In-Ga-Zn oxide (amorphous, 5:1:3 metal atomic ratio), Zn atom (bonded to 4 O at 1.86 to 2.10 Å), defect-free quenched configuration #4; r²SCAN (remark: such values missed their lab check; a learned potential made the glass); C_Q (e²qQ/h) of ⁶⁷Zn: -28.2 MHz; asymmetry parameter η of the electric field gradient tensor: 0.17
acetylacetone (enol) adsorbed on Si(111), with one H on each top Si atom, coverage 0.87 per nm², reacted: C5H9O2 (with H from the surface, on Si); rev-vdW-DF2//r2SCAN+rVV10 (remark: not checked against measurements; other products may be lower); energy of reactive adsorption from the gas phase, negative for exothermic adsorption: -0.99 eV